Calculated properties

Calculations on Sc3NiGa3Si2 in P-62m, hexagonal with LAK yield a volume of 16.6 Å³ per atom.
Calculations on L12 TiIr3 (biaxially strained by +2% in the (111) plane) with r2SCAN yield a density of states within about 0.2 eV of the Fermi level of 0.688 states/eV per atom, a mean Fermi velocity of 4.699 10⁵ m/s, an energy relative to the unstrained cell of 24.34 meV/atom and a mean in-plane stress, positive in tension of 12.93 GPa.
With PBEsol, we obtain for tetragonal lead(II) titanate in P4mm, tetragonal (uniaxially strained by -2% along [100]) a theoretical smallest direct gap of 2.744 eV.
With HSEsol, we obtain for TaW2Ti in Imm2 (on the lattice of TaW2Mo) a theoretical band gap of 0.00 eV.
With PET-OMAD-S (machine-learned potential), we obtain for Mg2ScWS6 in R3, rhombohedral a volume of 19.4 Å³ per atom.
Calculations on MgLa2SnO6 in R-3, rhombohedral (uniaxially strained by +1.6% along [0001]) with r2SCAN yield a lowest optical phonon at the zone centre (negative if imaginary) of -48.23 cm⁻¹, a mean electronic relative permittivity of 4.269, a long-wavelength refractive index (mean over directions) of 2.066 and a birefringence (extraordinary less ordinary index) of -0.071.
With r2SCAN, we obtain for In3Al4P3As4 in R3m (remark: without LO-TO splitting) a highest zone-center phonon frequency of 446 cm⁻¹.
Calculations on B2Al2N3As in Cmm2, orthorhombic with PBEsol yield a lowest optical phonon at the zone centre (negative if imaginary) of -296.5 cm⁻¹.